Computed values

Na3Ag2F5 [I4/mmm] by DFT-PBEsol → calculated density 4.738 g cm⁻³, mean nearest-neighbor separation 2.294 Å, unit-cell edge length a 3.339 Å, lattice parameter c 23.87 Å, ⟨dNN⟩ (Ag site, 6-fold coordination) 2.443 Å
VPO5 [P4/nmm] by DFT-PBEsol → calculated density 3.259 g cm⁻³, mean nearest-neighbor separation 1.555 Å, unit-cell edge length a 6.191 Å, lattice parameter c 4.306 Å, shortest V–X distance (X any atom) 1.581 Å
BaPbBr6 [R-3m] by DFT-PBEsol → calculated density 4.997 g cm⁻³, mean nearest-neighbor separation 2.825 Å, unit-cell edge length a 10.38 Å, lattice parameter c 8.796 Å, average first-shell bond length around the Br site 2.737 Å
TaVC2 [P4/mmm] by DFT-PBE → calculated density 10.33 g cm⁻³, mean nearest-neighbor separation 2.169 Å, unit-cell edge length a 3.079 Å, lattice parameter c 4.338 Å, ⟨dNN⟩ (V site, 6-fold coordination) 2.175 Å
RuCo7 [P4/mmm] by DFT-PBEsol → calculated density 9.925 g cm⁻³, mean nearest-neighbor separation 2.456 Å, unit-cell edge length a 3.512 Å, lattice parameter c 6.968 Å, ⟨dNN⟩ (Ru site, 12-fold coordination) 2.494 Å
Ir5PdGe2Si [Amm2] by DFT-PBEsol → calculated density 15.88 g cm⁻³, mean nearest-neighbor separation 2.429 Å, unit-cell edge length a 3.719 Å, b-axis length 11.11 Å, lattice parameter c 6.277 Å, average first-shell bond length around the Ir site 2.656 Å
LaSc2BiO6 [R32] by DFT-PBEsol → calculated density 6.804 g cm⁻³, mean nearest-neighbor separation 2.130 Å, unit-cell edge length a 5.734 Å, lattice parameter c 13.72 Å, ⟨dNN⟩ (Sc site, 6-fold coordination) 2.085 Å
cubic LaAlO3, +1.5% uniaxial strain along [110] by DFT-PBE → calculated density 6.320 g cm⁻³, mean nearest-neighbor separation 2.069 Å, minimum first-shell coordination distance d_min of Al 1.900 Å, first-shell Al bond distance (max.) 1.923 Å, mean lateral strain ε_lat -0.315 %; vs expt.: unstrained LaAlO3 (rhombohedral perovskite, R-3c): density = 6.51 g/cm³
SrCaSnZrO6 [F-43m] by DFT-r2SCAN → calculated density 5.272 g cm⁻³
SrAg2ZrTe4 [Cmm2] by DFT-PBE → calculated density 5.724 g cm⁻³, mean nearest-neighbor separation 2.840 Å, unit-cell edge length a 9.008 Å, b-axis length 10.31 Å, lattice parameter c 5.654 Å, ⟨dNN⟩ (Sr site, 10-fold coordination) 3.484 Å
ordered Sn0.5Ge0.5Te [Pmc21] by rev-vdW-DF2 → calculated density 6.180 g cm⁻³, mean nearest-neighbor separation 2.839 Å, unit-cell edge length a 4.319 Å, b-axis length 4.645 Å, lattice parameter c 11.96 Å, ⟨dNN⟩ (Te site, 3-fold coordination) 2.915 Å
WTiSe2Te2 [P-6m2] by r2SCAN+D3(BJ) → calculated density 7.564 g cm⁻³, mean nearest-neighbor separation 2.650 Å, unit-cell edge length a 3.466 Å, lattice parameter c 13.61 Å, ⟨dNN⟩ (Ti site, 6-fold coordination) 2.732 Å
Ta3SbO10 [Pmm2] by DFT-PBEsol → calculated density 7.080 g cm⁻³, mean nearest-neighbor separation 1.933 Å, unit-cell edge length a 3.852 Å, b-axis length 3.853 Å, lattice parameter c 13.03 Å, ⟨dNN⟩ (Sb site, 6-fold coordination) 1.985 Å
In2ScAlO6 [P-6m2] by DFT-PBEsol → calculated density 5.555 g cm⁻³, mean nearest-neighbor separation 2.003 Å, unit-cell edge length a 3.362 Å, lattice parameter c 12.14 Å, ⟨dNN⟩ (In site, 6-fold coordination) 2.205 Å
Pb2NbWO6 [P4/mmm], at 8 GPa by DFT-r2SCAN → calculated density 10.33 g cm⁻³, mean nearest-neighbor separation 2.152 Å, ⟨dNN⟩ (Pb site, 12-fold coordination) 2.818 Å
AgIn [P-6m2] by DFT-PBEsol → calculated density 9.283 g cm⁻³, mean nearest-neighbor separation 2.923 Å, unit-cell edge length a 3.179 Å, lattice parameter c 4.551 Å, ⟨dNN⟩ (In site, 12-fold coordination) 3.051 Å